DFT results

[M08-SO] MgPbSSe (P-6m2), Te substituting for S (next to 6 Mg), 1 in 8: calculated width of the largest electronic gap close to E_F = 2.938 eV, calculated energy separation between the highest filled and lowest empty states = 2.938 eV
[DFT (LDA)] Sr2MgRhO6 (R-3), Cl substituting for O, 1 in 18 (remark: not the ground state; doubtful: it includes the strain energy of another functional's geometry): substitutional energy = 1.19 eV
[DFT (LDA)] Y2SiS (No. 141), (101) facet, 10.1 Å thick layer: WF = 4.13 eV
[optPBE-vdW] InSn (No. 187): electronic density of states near the Fermi level (within about 0.2 eV) = 0.490 states/eV per atom, Fermi velocity averaged over the Fermi surface = 12.32 10⁵ m/s